DFT results

According to hybrid DFT (HSE06), ScAlN$_{2}$ (P3m1) (lattice fixed to that of InAlN$_{2}$) has a theoretical direct gap E$_{g}$,dir of 4.168 eV.